Simulation summary

formula	space group	functional	alloy formation enthalpy from the Cm parent compounds In₅AlP₄Sb₂ and Ga₅AlP₄Sb₂ [meV per atom]
InGa₄AlP₄Sb₂	#8	DFT-r2SCAN	9.703